Calculated properties

NH2NH on the TMM-covered Ru(0001) surface (2.9 TMM nm⁻²), 1.02 nm² cell, tmm: trimethylenemethane by rev-vdW-DF2 → net Bader charge on the adsorbate -0.33 e, work function change on adsorption -0.36 eV, highest harmonic wavenumber of the adsorbate 3313 cm-1